Calculated properties

1. ZrCl4 adsorbed on bare W-terminated WC(0001), intact molecule, surface coverage 1.14 nm^-2: r²SCAN+rVV10 (remark: partly dissociated, with a bond stretched by over 18%; at best metastable, as a reacted form is lower in r2SCAN+rVV10) shortest adsorbate–surface Zr–W distance 2.83 Å, shortest adsorbate–surface Cl–W distance 2.56 Å, largest adsorption-induced change in Zr-Cl bond length 0.503 Å